Relaxed structures from a DFT study of P on Sb's site at the Ga core of the 30° Shockley partial in GaSb (F-43m)

They can include metastable forms and reference structures, such as a clean host or a free molecule. Learned potentials proposed many of the starting structures, and made any amorphous part.

The defect in the dipole's cell (Ga288PSb287, charge -2), relaxed in r2SCAN:
576
Lattice="23.1983 -21.2788 1.0439 21.9976 21.2788 -0.9209 0 0 17.3492" pbc="T T T"
Sb 13.518 10.192 -0.392
Ga 16.035 11.083 -0.253
Ga 31.076 11.062 -0.312
Sb 18.604 6.64 -0.189
Sb 26.13 6.623 -0.161
Ga 21.114 7.513 -0.155
Ga 28.624 7.504 -0.221
Sb 21.087 10.169 -0.171
Sb 28.593 10.155 -0.225
Ga 23.592 11.046 -0.166
Sb 16.061 13.755 -0.238
Ga 26.094 14.588 -0.163
Sb 23.712 3.083 -0.069
Ga 18.673 3.985 -0.109
Ga 26.203 3.971 -0.101
Sb 23.595 13.703 -0.13
Ga 18.59 14.605 -0.146
Sb 26.122 17.243 -0.082
Sb 18.661 17.26 -0.054
Ga 21.178 18.158 -0.027
Sb 21.345 -0.45 0.081
Ga 23.835 0.431 0.057
Ga 16.461 0.451 0.075
Sb 19.006 -3.989 0.234
Sb 14.018 -0.485 0.174
Ga 14.04 -3.144 0.321
Ga 29.072 -3.095 0.26
Sb 34.23 -3.877 0.431
Ga 11.611 -6.825 0.505
Ga 34.21 -6.558 0.536
Sb 11.628 -4.213 0.516
Sb 9.081 -7.586 0.642
Ga 6.61 -3.134 0.776
Ga 36.768 -3.027 0.936
Sb 6.645 -0.459 0.935
Ga 4.209 0.477 1.041
Sb 44.555 -0.453 1.158
Ga 42.067 0.451 1.214
Sb 36.92 -0.377 1.315
Sb 4.556 3.117 1.282
Ga 7.111 3.983 1.35
Sb 7.178 6.645 1.465
Ga 37.313 4.027 1.587
Sb 37.355 6.673 1.642
Ga 9.716 7.503 1.684
Sb 12.365 3.04 1.842
Sb 34.824 3.212 1.82
Ga 32.364 7.554 1.792
Sb 32.344 10.194 1.825
Ga 12.255 11.103 1.753
Sb 14.809 6.638 1.868
Sb 29.889 6.632 1.935
Sb 17.307 10.192 1.93
Sb 10.363 -0.672 2.02
Ga 14.864 3.976 1.975
Ga 29.951 3.977 2
Sb 22.374 6.625 2.022
Ga 17.322 7.529 1.961
Ga 24.875 7.504 2.011
Sb 24.843 10.158 1.999
Ga 27.341 11.037 1.954
Ga 19.824 11.058 1.995
Sb 19.838 13.716 2.026
Sb 27.333 13.687 1.986
Ga 22.348 14.6 2.047
Sb 32.515 -0.44 2.128
Sb 19.946 3.094 2.083
Sb 27.468 3.086 2.067
Ga 22.446 3.971 2.089
Sb 22.4 17.257 2.134
Ga 24.906 18.152 2.113
Sb 25.142 -0.456 2.213
Ga 27.636 0.433 2.164
Ga 22.751 -17.271 2.329
Sb 17.614 -0.449 2.303
Ga 12.737 0.439 2.292
Ga 20.101 0.445 2.254
Sb 20.244 -18.168 2.363
Sb 22.826 -14.615 2.417
Ga 25.339 -13.729 2.428
Ga 22.833 -6.643 2.437
Sb 22.774 -3.989 2.372
Ga 17.755 -3.102 2.405
Ga 25.277 -3.108 2.374
Ga 17.844 -13.716 2.484
Sb 17.852 -11.066 2.517
Sb 25.367 -11.071 2.462
Ga 20.35 -10.181 2.466
Ga 27.883 -10.19 2.509
Sb 20.331 -7.527 2.455
Sb 27.878 -7.53 2.486
Ga 15.317 -6.663 2.544
Sb 15.275 -4.011 2.496
Sb 30.354 -3.98 2.472
Ga 32.864 -3.055 2.531
Ga 30.394 -6.639 2.569
Ga 10.339 -3.26 2.625
Ga 34.812 0.693 2.635
Sb 32.942 -11.095 2.674
Ga 12.849 -10.221 2.662
Sb 12.836 -7.58 2.698
Sb 35.478 -7.497 2.738
Ga 7.828 -6.717 2.83
Sb 7.844 -4.075 2.89
Ga 38.007 -6.643 2.98
Ga 8.097 0.455 2.997
Sb 38.062 -3.984 3.074
Ga 40.609 -3.126 3.167
Sb 3.03 -0.459 3.208
Ga 0.551 0.454 3.265
Sb 40.874 -0.471 3.383
Ga 38.408 0.403 3.444
Sb 8.421 3.071 3.504
Sb 38.531 3.086 3.714
Ga 36.115 7.546 3.835
Ga 10.992 3.881 3.937
Sb 10.992 6.574 3.884
Sb 13.517 10.185 3.95
Ga 33.623 4.167 3.982
Sb 33.591 6.773 3.977
Ga 13.509 7.505 4.011
Ga 31.097 11.046 4.023
Sb 18.594 6.64 4.149
Ga 28.636 7.516 4.112
Sb 28.6 10.166 4.11
Ga 16.037 11.069 4.094
Sb 16.059 13.736 4.121
Sb 16.154 3.093 4.186
Sb 31.208 3.09 4.154
Ga 18.665 3.98 4.233
Ga 26.208 3.968 4.233
Sb 26.143 6.623 4.174
Ga 21.107 7.512 4.183
Sb 21.085 10.169 4.165
Ga 23.592 11.052 4.17
Sb 23.602 13.71 4.203
Ga 18.582 14.601 4.201
Ga 26.106 14.595 4.172
Ga 31.278 0.409 4.31
Sb 23.718 3.086 4.265
Sb 18.638 17.258 4.296
Sb 26.156 17.255 4.25
Ga 21.155 18.153 4.319
Sb 21.402 -0.451 4.405
Sb 28.809 -0.456 4.392
Ga 16.296 0.448 4.444
Ga 23.889 0.435 4.379
Sb 23.981 -18.165 4.49
Ga 26.505 -17.268 4.503
Ga 21.513 -3.103 4.534
Ga 19.012 -17.273 4.555
Sb 19.079 -14.617 4.635
Sb 26.59 -14.61 4.599
Ga 21.579 -13.727 4.597
Sb 21.598 -11.07 4.632
Ga 24.105 -10.186 4.628
Sb 24.09 -7.53 4.615
Ga 26.601 -6.652 4.642
Ga 19.078 -6.646 4.628
Sb 19.021 -3.994 4.568
Sb 26.546 -3.997 4.566
Ga 29.052 -3.101 4.607
Sb 13.799 -0.482 4.566
Ga 29.116 -13.73 4.668
Sb 29.156 -11.064 4.69
Ga 16.606 -10.187 4.699
Sb 16.585 -7.538 4.695
Ga 14.014 -3.126 4.664
Sb 14.122 -11.097 4.79
Ga 31.682 -10.177 4.818
Sb 31.699 -7.5 4.761
Sb 34.249 -3.877 4.766
Ga 11.549 -6.653 4.855
Ga 34.219 -6.561 4.869
Sb 11.526 -3.984 4.87
Sb 9.076 -7.584 4.98
Ga 6.667 -3.144 5.105
Sb 6.898 -0.479 5.211
Ga 34.902 0.692 5.153
Ga 36.814 -3.075 5.251
Ga 4.393 0.452 5.332
Sb 44.498 -0.458 5.542
Ga 42.023 0.452 5.618
Sb 4.578 3.108 5.609
Sb 37.193 -0.455 5.663
Ga 7.122 3.976 5.671
Sb 7.187 6.642 5.791
Ga 37.339 4.054 5.907
Sb 37.364 6.691 5.986
Ga 9.722 7.502 6.016
Sb 34.873 3.188 6.066
Ga 12.254 11.106 6.091
Sb 12.326 3.026 6.196
Sb 14.797 6.625 6.213
Ga 32.358 7.565 6.186
Sb 32.344 10.202 6.189
Ga 14.843 3.957 6.321
Ga 29.94 3.984 6.302
Sb 29.882 6.638 6.276
Ga 17.314 7.519 6.305
Ga 24.878 7.502 6.342
Sb 17.305 10.184 6.277
Sb 24.842 10.155 6.333
Ga 27.34 11.031 6.292
Ga 19.824 11.052 6.332
Sb 27.327 13.681 6.328
Sb 32.753 -0.377 6.406
Sb 19.953 3.094 6.416
Sb 27.459 3.087 6.41
Ga 22.452 3.971 6.425
Sb 22.377 6.625 6.355
Sb 19.844 13.71 6.362
Ga 22.353 14.599 6.381
Ga 24.916 18.159 6.438
Ga 20.129 0.444 6.55
Sb 22.41 17.256 6.463
Sb 17.648 -0.455 6.573
Sb 25.105 -0.459 6.585
Ga 27.584 0.433 6.557
Sb 20.235 -18.165 6.711
Ga 22.743 -17.267 6.674
Sb 22.77 -3.99 6.716
Ga 17.759 -3.108 6.729
Ga 25.272 -3.11 6.718
Sb 22.823 -14.611 6.758
Ga 17.854 -13.708 6.821
Ga 25.334 -13.72 6.768
Sb 25.369 -11.063 6.799
Ga 20.352 -10.178 6.808
Ga 27.887 -10.181 6.849
Sb 20.328 -7.525 6.8
Sb 27.89 -7.519 6.823
Ga 22.83 -6.644 6.781
Sb 15.28 -4.018 6.816
Sb 30.38 -3.956 6.804
Ga 12.576 0.43 6.788
Sb 17.855 -11.06 6.859
Ga 15.324 -6.669 6.869
Ga 30.409 -6.62 6.903
Ga 32.893 -3.012 6.854
Sb 32.943 -11.097 7.012
Ga 12.854 -10.234 6.962
Sb 12.842 -7.592 6.962
Sb 35.472 -7.494 7.081
Ga 10.307 -3.254 7.146
Ga 7.821 -6.73 7.173
Ga 38 -6.642 7.334
Sb 7.819 -4.09 7.261
Sb 38.045 -3.98 7.443
Ga 40.587 -3.118 7.521
Sb 3.084 -0.45 7.479
Ga 7.927 0.479 7.497
Ga 0.602 0.455 7.565
Sb 10.287 -0.664 7.76
Sb 40.77 -0.455 7.784
Ga 38.291 0.479 7.938
Sb 8.383 3.09 7.858
Sb 38.504 3.137 8.076
Sb 10.983 6.583 8.227
Ga 36.114 7.552 8.183
Ga 10.971 3.893 8.288
Ga 33.647 3.99 8.298
Sb 33.631 6.65 8.307
Sb 13.517 10.192 8.288
Ga 13.504 7.511 8.351
Sb 28.594 10.153 8.45
Ga 16.037 11.078 8.438
Ga 31.079 11.057 8.366
Sb 16.173 3.088 8.518
Sb 31.177 3.121 8.482
Sb 18.604 6.641 8.485
Sb 26.132 6.622 8.514
Ga 21.114 7.513 8.518
Ga 28.626 7.502 8.454
Sb 21.087 10.169 8.503
Ga 23.592 11.047 8.507
Sb 16.063 13.749 8.47
Sb 23.594 13.703 8.542
Ga 18.592 14.602 8.534
Ga 26.093 14.588 8.51
Ga 31.422 0.482 8.558
Sb 23.714 3.083 8.607
Ga 18.673 3.985 8.565
Ga 26.205 3.969 8.575
Sb 26.121 17.243 8.59
Sb 18.661 17.259 8.623
Sb 28.929 -0.445 8.693
Ga 23.84 0.43 8.738
Ga 16.461 0.45 8.749
Ga 21.178 18.157 8.651
Sb 23.993 -18.163 8.823
Ga 26.516 -17.267 8.831
Sb 14.018 -0.486 8.848
Sb 21.349 -0.45 8.758
Ga 19.008 -17.27 8.905
Sb 26.595 -14.61 8.928
Ga 21.578 -13.725 8.938
Sb 19.006 -3.99 8.909
Sb 26.561 -3.986 8.901
Ga 21.5 -3.103 8.873
Ga 29.073 -3.095 8.939
Sb 19.076 -14.613 8.978
Ga 29.124 -13.737 9
Sb 21.603 -11.069 8.97
Sb 29.158 -11.069 9.026
Ga 16.595 -10.191 9.04
Ga 24.11 -10.182 8.968
Sb 16.569 -7.539 9.038
Sb 24.1 -7.525 8.952
Ga 19.063 -6.644 8.969
Ga 26.612 -6.643 8.977
Ga 14.04 -3.145 8.995
Sb 14.099 -11.076 9.134
Sb 31.695 -7.497 9.101
Sb 34.229 -3.868 9.112
Ga 31.682 -10.175 9.155
Ga 11.611 -6.827 9.178
Ga 34.212 -6.551 9.21
Sb 11.628 -4.214 9.189
Sb 9.082 -7.589 9.317
Ga 6.609 -3.134 9.449
Ga 36.775 -3.042 9.614
Sb 6.644 -0.458 9.607
Ga 4.207 0.479 9.713
Sb 44.561 -0.455 9.863
Ga 42.075 0.448 9.934
Sb 4.556 3.119 9.955
Ga 7.112 3.986 10.024
Sb 36.973 -0.406 10.103
Sb 7.179 6.649 10.139
Ga 37.318 4.028 10.302
Sb 37.358 6.673 10.334
Ga 9.717 7.51 10.359
Ga 12.257 11.115 10.43
Sb 12.365 3.04 10.517
Sb 34.835 3.194 10.505
Sb 14.809 6.637 10.543
Ga 32.368 7.546 10.48
Sb 32.346 10.189 10.505
Ga 14.864 3.975 10.649
Sb 29.889 6.632 10.613
Ga 17.324 7.523 10.639
Sb 17.31 10.185 10.614
Ga 27.341 11.036 10.627
Sb 10.363 -0.671 10.688
Sb 27.469 3.086 10.745
Ga 29.951 3.977 10.681
Sb 22.374 6.625 10.696
Ga 24.875 7.504 10.684
Sb 24.843 10.158 10.672
Ga 19.826 11.055 10.67
Sb 19.843 13.713 10.703
Sb 27.333 13.687 10.659
Ga 22.352 14.596 10.722
Sb 32.54 -0.422 10.815
Sb 19.946 3.093 10.756
Ga 22.446 3.971 10.764
Sb 22.404 17.253 10.809
Ga 24.909 18.151 10.788
Sb 25.15 -0.454 10.895
Ga 20.1 0.444 10.928
Ga 27.647 0.433 10.855
Sb 20.247 -18.168 11.049
Ga 22.752 -17.27 11.01
Sb 22.775 -3.988 11.047
Sb 17.613 -0.449 10.977
Ga 12.736 0.439 10.965
Sb 22.828 -14.614 11.094
Ga 25.341 -13.727 11.105
Sb 25.369 -11.069 11.137
Ga 20.351 -10.18 11.143
Sb 20.331 -7.526 11.131
Ga 22.834 -6.642 11.113
Sb 30.365 -3.971 11.149
Ga 17.755 -3.103 11.079
Ga 25.278 -3.107 11.051
Ga 17.846 -13.716 11.166
Sb 17.853 -11.066 11.195
Ga 27.886 -10.186 11.185
Sb 27.884 -7.525 11.162
Ga 15.316 -6.664 11.218
Ga 30.4 -6.629 11.246
Sb 15.275 -4.012 11.171
Ga 32.875 -3.037 11.219
Sb 32.945 -11.087 11.35
Ga 12.849 -10.222 11.333
Ga 10.338 -3.26 11.296
Ga 34.852 0.676 11.336
Sb 12.835 -7.58 11.371
Sb 35.482 -7.48 11.415
Ga 7.828 -6.717 11.502
Sb 7.844 -4.075 11.563
Ga 38.003 -6.608 11.681
Ga 8.099 0.456 11.667
Sb 38.057 -3.933 11.786
Ga 40.616 -3.124 11.845
Sb 3.045 -0.461 11.887
Ga 0.572 0.454 11.951
Sb 40.842 -0.47 12.103
Sb 8.422 3.073 12.178
Ga 38.344 0.341 12.321
Sb 38.517 3.054 12.431
Ga 36.11 7.558 12.513
Ga 10.992 3.883 12.612
Sb 10.992 6.577 12.558
Sb 13.518 10.189 12.623
Ga 33.637 4.137 12.672
Sb 33.598 6.751 12.661
Ga 13.51 7.507 12.686
Ga 31.095 11.049 12.697
Sb 31.21 3.092 12.836
Sb 18.597 6.634 12.825
Sb 26.142 6.624 12.848
Ga 28.634 7.516 12.787
Sb 21.088 10.168 12.84
Sb 28.599 10.167 12.785
Ga 23.594 11.05 12.845
Ga 16.037 11.073 12.771
Sb 16.063 13.743 12.8
Ga 26.109 14.594 12.847
Sb 16.154 3.092 12.86
Sb 23.717 3.086 12.94
Ga 18.666 3.976 12.907
Ga 26.207 3.969 12.909
Ga 21.108 7.51 12.858
Sb 23.606 13.707 12.878
Ga 18.589 14.6 12.877
Sb 26.158 17.253 12.925
Ga 31.323 0.416 13.01
Sb 18.645 17.255 12.971
Ga 21.162 18.148 12.994
Sb 21.4 -0.451 13.08
Sb 28.844 -0.45 13.079
Ga 16.294 0.447 13.117
Ga 23.886 0.435 13.054
Sb 23.989 -18.163 13.167
Ga 19.002 -17.294 13.243
Ga 26.511 -17.263 13.179
Sb 19.021 -3.993 13.243
Sb 26.55 -3.994 13.241
Ga 21.512 -3.103 13.208
Sb 13.797 -0.482 13.24
Sb 19.074 -14.631 13.315
Sb 26.595 -14.605 13.274
Ga 21.574 -13.733 13.273
Ga 29.122 -13.72 13.343
Sb 21.596 -11.074 13.307
Ga 24.104 -10.187 13.303
Sb 24.092 -7.53 13.29
Ga 19.077 -6.645 13.303
Ga 26.604 -6.65 13.316
Ga 14.013 -3.126 13.337
Ga 29.058 -3.098 13.282
Sb 29.165 -11.053 13.365
Ga 16.605 -10.185 13.375
Sb 16.585 -7.537 13.37
Sb 31.721 -7.471 13.435
Sb 34.3 -3.805 13.445
Sb 14.118 -11.088 13.466
Ga 31.693 -10.155 13.493
Ga 11.548 -6.651 13.527
Ga 34.246 -6.508 13.543
Sb 11.524 -3.982 13.543
Sb 9.075 -7.582 13.653
Ga 6.669 -3.144 13.779
Ga 35.074 0.617 13.847
Sb 6.911 -0.48 13.885
Ga 36.856 -2.84 13.953
Ga 4.41 0.453 14.007
Sb 44.515 -0.464 14.22
P 37.177 -0.424 14.3
Ga 42.042 0.44 14.299
Sb 4.583 3.11 14.283
Ga 7.125 3.978 14.345
Sb 7.191 6.645 14.465
Ga 37.338 4.091 14.588
Sb 34.904 3.144 14.744
Sb 37.361 6.717 14.663
Ga 9.724 7.507 14.69
Ga 12.257 11.114 14.763
Sb 12.325 3.026 14.87
Sb 14.797 6.624 14.886
Ga 32.356 7.567 14.856
Sb 17.309 10.179 14.947
Sb 32.342 10.204 14.861
Ga 14.843 3.956 14.995
Ga 29.938 3.985 14.981
Sb 22.377 6.625 15.031
Sb 29.881 6.639 14.951
Ga 17.316 7.515 14.978
Ga 24.877 7.502 15.017
Sb 24.842 10.156 15.008
Ga 27.339 11.032 14.967
Ga 19.826 11.051 15.007
Sb 19.848 13.708 15.037
Sb 27.327 13.681 15.004
Sb 32.832 -0.372 15.092
Sb 19.952 3.093 15.091
Sb 27.458 3.087 15.085
Ga 22.45 3.971 15.1
Ga 22.357 14.595 15.056
Sb 22.414 17.252 15.139
Ga 24.92 18.157 15.112
Sb 17.646 -0.455 15.247
Ga 20.126 0.443 15.223
Ga 27.584 0.433 15.227
Ga 22.75 -17.267 15.349
Sb 25.105 -0.458 15.256
Sb 20.247 -18.175 15.388
Sb 22.824 -14.612 15.433
Ga 25.336 -13.719 15.443
Sb 22.77 -3.989 15.39
Ga 17.758 -3.107 15.403
Ga 25.271 -3.11 15.391
Ga 17.856 -13.704 15.496
Sb 17.857 -11.057 15.534
Sb 25.371 -11.062 15.473
Ga 20.353 -10.176 15.483
Ga 27.89 -10.178 15.523
Sb 20.329 -7.524 15.475
Sb 27.894 -7.516 15.496
Ga 15.323 -6.667 15.543
Ga 22.831 -6.643 15.454
Sb 15.279 -4.016 15.49
Sb 30.386 -3.953 15.477
Ga 32.898 -3.008 15.528
Ga 12.575 0.43 15.464
Ga 12.85 -10.225 15.636
Sb 12.84 -7.585 15.636
Ga 30.414 -6.616 15.575
Sb 32.946 -11.089 15.685
Sb 35.474 -7.481 15.75
Ga 7.821 -6.727 15.847
Ga 10.307 -3.253 15.822
Sb 7.819 -4.088 15.936
Ga 37.989 -6.594 15.984
Sb 38.044 -3.916 16.101
Ga 40.599 -3.109 16.192
Sb 3.101 -0.453 16.15
Ga 0.625 0.454 16.232
Ga 7.929 0.479 16.174
Sb 10.289 -0.664 16.44
Sb 40.712 -0.448 16.42
Ga 38.173 0.41 16.386
Sb 8.384 3.09 16.532
Sb 38.487 3.083 16.714
Sb 10.984 6.582 16.899
Ga 36.105 7.569 16.855
Ga 10.971 3.893 16.963
Ga 33.653 3.987 16.954
Sb 33.629 6.649 16.971
Ga 13.504 7.511 17.023
Ga 31.433 0.476 17.216
Sb 16.173 3.089 17.193
Sb 31.182 3.118 17.152
Sb 28.932 -0.445 17.357
Sb 24.001 -18.164 17.495
Ga 26.521 -17.267 17.505
Ga 21.499 -3.102 17.547
Ga 18.991 -17.293 17.568
Sb 19.067 -14.629 17.649
Sb 26.597 -14.61 17.602
Ga 21.57 -13.734 17.611
Sb 21.599 -11.075 17.644
Ga 24.107 -10.186 17.641
Sb 24.099 -7.528 17.625
Ga 19.063 -6.643 17.643
Ga 26.611 -6.645 17.65
Sb 26.56 -3.987 17.574
Ga 29.125 -13.737 17.674
Sb 29.158 -11.07 17.7
Ga 16.594 -10.187 17.713
Sb 16.569 -7.537 17.711
Sb 14.095 -11.063 17.808
Ga 31.682 -10.177 17.829
Sb 31.694 -7.5 17.774
